Simulation summary

## VO [C2/m]
r²SCAN+U results
max. atomic moment: 1.82 Bohr magnetons
magnetization: 0.00 T
absolute value of the spin polarization at E<sub>F</sub>: 0.00 %
ferromagnetic stabilization energy relative to the lowest competing magnetic order: -287 meV per magnetic atom

## Co15Ru15In2Al28 [P4/mmm]
r2SCAN results
magnetization M: 0.00 μ_B/atom

## MnFe<sub>3</sub>Pd<sub>5</sub> [C2]
r2SCAN results
remark: the magnetic order is undecided
max. atomic moment: 4.07 Bohr magnetons
magnetization: 0.55 T
absolute value of the spin polarization at E<sub>F</sub>: 47 %
ferromagnetic stabilization energy relative to the lowest competing magnetic order: 0.0 meV per magnetic atom

## LaAsO<sub>3</sub> [P2<sub>1</sub>/m]
HSE06 results
V/N: 14.1 Å^3/atom

## Na<sub>3</sub>Ca<sub>2</sub>NbO<sub>6</sub> [Fddd]
r2SCAN results
E<sub>f</sub>: -2.73 eV/atom

## Mg<sub>2</sub>Cr<sub>8</sub>Ir<sub>4</sub>Pd<sub>9</sub>Ag [P4/mmm]
r2SCAN results
shear modulus μ: 84 GPa
E: 216 GPa

## W<sub>9</sub>Si<sub>18</sub>N<sub>36</sub>F [P3m1]
r2SCAN results
E<sub>f</sub>: -1.13 eV/atom

## Y<sub>2</sub>Be<sub>2</sub>SiO<sub>7</sub> [P2<sub>1</sub>]
r2SCAN results
density ρ: 4.39 g/cm^3
energy above the convex hull of competing phases: 35 meV/atom
cohesive energy: 6.78 eV/atom
measured: Y2Be2SiO7 (P-421m): density 4280 kg/m³

## Ag3TaSe4 [I-42m]
r²SCAN+rVV10 results
density ρ: 6.48 g/cm^3
energy above the convex hull of competing phases: 70 meV/atom
cohesive energy: 3.95 eV/atom

## LiGdHg<sub>14</sub>Be<sub>4</sub>Se<sub>20</sub> [P1], (11-1) facet
r²SCAN+rVV10 results
γ<sub>surf</sub>: 0.45 J/m^2

## Y<sub>4</sub>Th<sub>3</sub>RuGe<sub>2</sub>Si<sub>10</sub> [Pm]
r2SCAN results
density ρ: 6.42 g/cm^3
cohesive energy: 5.47 eV/atom
N(E<sub>F</sub>): 0.346 per eV per atom

## BaBiSbTe [R3m]
r²SCAN+rVV10 results
E<sub>f</sub>: -0.88 eV/atom